When WMo2Se2Te4 [P3m1] (+1% biaxial strain in the (0001) plane) is calculated with HSE06, the calculated minimum direct energy gap is 0.751 eV.

We ran optB88-vdW on Zn3Sr2BaO6 [C2, no. 5] and found that its calculated minimum direct energy gap is 2.292 eV.

When GaAg2LaS4 [I-4, no. 82] is calculated with PBEsol, the effective mass of electrons is 0.33 mₑ.

We ran MS2 on Cu3Ni [Fm-3m] and found that its electronic density of states near the Fermi level (within about 0.2 eV) is 0.426 states/eV per atom and its mean magnitude of the group velocity on the Fermi surface is 5.848 10⁵ m/s.

When Ga3ZnSc3Ge2 [P-62m, no. 189] is calculated with OFR2, the electronic density of states near the Fermi level (within about 0.2 eV) is 0.429 states/eV per atom.

We ran BLYP on BaPdO3 [P63mc] (+1.2% uniaxial strain along [11-20]) and found that its strain energy is 0.604 meV per atom and its tension-positive uniaxial stress is 0.989 GPa.

We ran PBEsol on B4NP2As [Pmm2] and found that its arithmetic mean of the Voigt and Reuss shear moduli is 145.7 GPa, its modulus of elasticity (Hill average) is 345.9 GPa, its Voigt-Reuss-Hill Poisson ratio ν_VRH is 0.187, its H_V (empirical estimate) is 22.00 GPa and its longitudinal sound velocity v_l (polycrystalline) is 9.938 km s⁻¹.

When Zn3HgSeS3 [Pmm2, no. 25] is calculated with Stillinger-Weber (force field), the incompressibility is 77 GPa.

When SnMgPbS3 [Imm2, no. 44] is calculated with revTPSS, the heat of formation is -0.8 eV per atom.

When palmierite-type V2Ba3O8 (under uniaxial strain of -0.75% in the [1-100] direction) is calculated with r2SCAN (remark: without LO-TO splitting), the ω_max(Γ) is 872 cm^-1.

When KInC2O6 [R-3] is calculated with PBEsol, the V/N is 13 Å³ per atom.

When ordered Si0.125Ge0.875 [I-42m, no. 121] is calculated with HSE06 (remark: doubtful: it includes the strain energy of another functional's geometry), the heat of formation is 0.0 eV per atom.

When ZnMgAg2As2 [P-4m2, no. 115] is calculated with HSE12s, the V/N is 20 Å³ per atom.

When In2Pd3S2 [R-3m, no. 166] is calculated with PET-OMAD-S (machine-learned potential), the incompressibility is 81 GPa.

When Sn2GeSTe2 [P3m1, no. 156] is calculated with PET-MAD-S 1.6 (machine-learned potential) (remark: without LO-TO splitting), the ω_max(Γ) is 210 cm^-1.

We ran PBEsol on NiAuO2 [P63/mmc, no. 194] (remark: without LO-TO splitting) and found that its ω_max(Γ) is 601 cm^-1.